DFT results

DFT-PBEsol run on Cs2FeCdSi6N6 (Fm-3m) finished: theoretical smallest valence-to-conduction band gap at the same k-point = 1.972 eV
DFT-PBEsol run on Cd2InAl3O8 (Cm) finished: formation enthalpy = -2.17 eV per atom
PET-OMat-S (machine-learned potential) run on HgZn2PAs (P4mm) finished: formation enthalpy = 0.08 eV per atom
DFT-PBE run on HfTiGe2 (Pmma) finished: DOS within ~0.2 eV of E_F = 0.496 states/eV per atom
PET-OMAD-S (machine-learned potential) run on Ta2MoRu3Si3 (Amm2) finished: Hill shear modulus = 111.9 GPa, Young's modulus (Voigt–Reuss–Hill average) = 291.6 GPa, ν_VRH = 0.303, polycrystalline longitudinal sound velocity = 5.993 km/s, transverse elastic wave velocity in the polycrystal = 3.188 km/s, Debye temperature Θ_D from the average sound velocity = 438.3 K
DFT-PBEsol run on Hf2ZrTi2N5 (I4/mmm), -1.5% equibiaxial strain in (001) finished: lattice parameter a = 3.075 Å, cell parameter along the c axis = 22.20 Å, volumetric mass density = 9.718 g cm⁻³, mean NN distance = 2.162 Å, smallest first-neighbour distance of nitrogen = 2.143 Å, first-shell N bond distance (max.) = 2.316 Å
HSE06@PBE run on GaIn2BN4 (Cm), at 2 GPa finished: theoretical bandgap energy = 1.34 eV
DFT-PBEsol run on Li2CuSb (F-43m) finished: volumetric mass density = 5.405 g cm⁻³, mean NN distance = 2.709 Å, lattice parameter a = 6.255 Å, average nearest-neighbor distance at the 8-coordinate Cu site = 2.709 Å
DFT-PBEsol run on Ga3AlAs4 (R3m), +2% uniaxial strain along [1-100], other dimensions held finished: mean NN distance = 2.462 Å, smallest first-neighbour distance of gallium = 2.457 Å, first-shell Ga bond distance (max.) = 2.483 Å
DFT-PBE run on BaPd2P2 (P4/mmm), at 1 GPa finished: DOS within ~0.2 eV of E_F = 0.281 states/eV per atom
PET-OMat-S (machine-learned potential) run on Ru4Mo3 (R-3m) finished: mean atomic volume = 14.7 A^3/atom
DFT-r2SCAN run on InGaAl2N4 (Pm) finished: lattice parameter a = 5.254 Å, unit-cell edge length b = 3.218 Å, cell parameter along the c axis = 5.615 Å, volumetric mass density = 5.151 g cm⁻³, mean NN distance = 1.924 Å, β (conventional cell) = 90.13 degrees